| Compound | Case | Functional | Remark | Result |
|---|---|---|---|---|
| α-cristobalite SiO2(101) with 4.9 single silanols per nm² | surface O atom (bonded to H and Si, and to Al of the adsorbate; donating an H bond to O; 0.1 Å below the adsorbate-free surface's top heavy atom) beside the adsorbed product of the step O-H* + AlMe2Cl → O-AlMeCl* + CH4, coverage 0.61 per nm² | PBEsol ΔSCF on r²SCAN+rVV10 geometries | its lab check passed, but had no case like this; the product may have lower forms | O 1s binding energy (referenced to the vacuum level of the adsorbate-free surface, calibrated to one measured line) 539.89 eV; O 1s binding energy shift relative to the substrate peak 1.94 eV |
| clean α-Al₂O₃(0001) surface | O atom (bonded to C and Si; one of 3 alike) of intact adsorbed Si(OEt)4, adsorbed at an areal density of 0.73/nm² | HSE06 ΔSCF on r²SCAN+rVV10 geometries | its lab check passed, but had no case like this | O 1s binding energy (referenced to the vacuum level of the adsorbate-free surface, calibrated to one measured line) 538.00 eV; O 1s binding energy shift relative to the substrate peak 2.76 eV |
| bare a-HfO₂ | surface O atom (bonded to 2 Hf; 0.4 Å below the surface's top heavy atom; one of 2 alike) | HSE06 ΔSCF on r²SCAN+rVV10 geometries | its lab check passed, but had no case like this; one small patch, and a learned potential made the glass | O 1s binding energy (referenced to the vacuum level, calibrated to one measured line) 535.38 eV; O 1s binding energy shift relative to the substrate peak -0.24 eV |